DFT results

| formula | symmetry | case | theory | result |
|---|---|---|---|---|
| Sr2Sb2O2Se3 | No. 12 | - | r2SCAN meta-GGA | density 5.292 g/cm3; average nearest-neighbor distance ⟨d_NN⟩ 2.379 angstrom; unit-cell edge length a 13.40 angstrom; b 4.035 angstrom; unit-cell edge length c 9.574 angstrom; interaxial angle β in the conventional cell 123.5 deg |
| Y3Pd2 intermetallic | No. 127 | (1 0 0) slab, 15.4 Å film | SevenNet-l3i5 (machine-learned potential) | surface formation energy 0.76 J m-2 |
| In5GaP6 (indium gallium phosphide) | No. 5 | (1 0 0) slab, 6.2 Å film | GGA-PBEsol | CBM depth below vacuum 4.54 eV |
| Ti2Pd2GaBi intermetallic | No. 122 | - | optB88-vdW | electron effective mass 0.84 mₑ |